DFT results

## hexagonal B3N2As (space group P63/mmc)
DFT-r2SCAN results
remark: doubtful: it includes the strain energy of another functional's geometry
E_form: 0.41 eV/atom

## trigonal ordered Hg0.5Zn0.5S (space group P3m1), at 2 GPa
PBE0@PBE results
calculated bandgap energy: 1.96 eV

## rhombohedral ordered MgGe0.5Si0.5O3 (space group R3), biaxially strained by +1% in the (0001) plane
DFT-PBEsol results
unit-cell parameter a: 4.910 angstrom
unit cell dimension c: 13.59 angstrom
D_calc: 4.307 g/cc
mean nearest-neighbour distance: 1.863 angstrom
minimum distance from Si to its nearest neighbors: 1.785 angstrom
maximum distance from Si to its first-shell neighbors: 1.852 angstrom

## tetragonal Hf2N2O (space group I4/mmm)
revTPSS results
calculated bandgap energy: 1.96 eV

## Ti3Mo4 (space group C2/m)
PET-OMAD-S (machine-learned potential) results
B_0: 173 GPa

## monoclinic ordered Mg0.5Zn0.5WO4 (space group P2)
MACE-MPA-0 (machine-learned potential) results
isotropic shear modulus μ (Hill approximation): 60.25 GPa
VRH-averaged elastic modulus E: 156.7 GPa

## HfSnO4 (space group P-4m2)
PBE+rVV10L results
cell volume per atom: 11.4 Å^3/atom

## monoclinic Mg3Cd4SeTe6 (space group Cm), biaxially strained by -2% in the (001) plane
DFT-PBEsol results
cell volume per atom: 32.1 Å^3/atom

## rhombohedral Sb2FeGaO6 (space group R3)
SevenNet-0 (machine-learned potential) results
elastic constant C11: 123.2 GPa
elastic constant C12: 63.48 GPa
elastic constant C13: -6.95 GPa
elastic constant C33: 82.73 GPa
elastic constant C44: 2.54 GPa

## NbWTe4 (space group P-6m2)
rev-vdW-DF2 results
unit-cell parameter a: 3.600 angstrom
unit cell dimension c: 13.89 angstrom
D_calc: 8.383 g/cc
mean nearest-neighbour distance: 2.770 angstrom
minimum distance from W to its nearest neighbors: 2.748 angstrom
maximum distance from W to its first-shell neighbors: 2.748 angstrom

## orthorhombic ordered Hf0.5Ti0.5O2 (space group Pmn21), sheared by +3.38% between the [001] and [010] axes
DFT-PBE results
mean nearest-neighbour distance: 1.898 angstrom
minimum distance from O to its nearest neighbors: 1.799 angstrom
maximum distance from O to its first-shell neighbors: 2.092 angstrom

## rhombohedral PbNbCSn (space group R3m)
rVV10 results
cell volume per atom: 23.6 Å^3/atom